| Formula | Space group | Case | Method | Result |
|---|---|---|---|---|
| trigonal CGe3Si2 | P3m1 | -0.5% (0001) biaxial strain | revPBE | density of states within about 0.2 eV of the Fermi energy 0.080 states/eV per atom |
| orthorhombic GaIn2Te4Tl | I222 | -3.6% (100) biaxial strain | HSE06 | computed VBM–CBM gap 0.00 eV |
| CdMnPI | Cm | -2% biaxial strain in the (001) plane | optB86b-vdW | density of states within about 0.4 eV of the Fermi energy 0.381 states/eV per atom; largest local spin magnetic moment μ_spin 3.312 Bohr magnetons |
| BrCu | - | free-standing 2D crystal, constrained to the CuI lattice | HSE06 | EA 3.20 eV |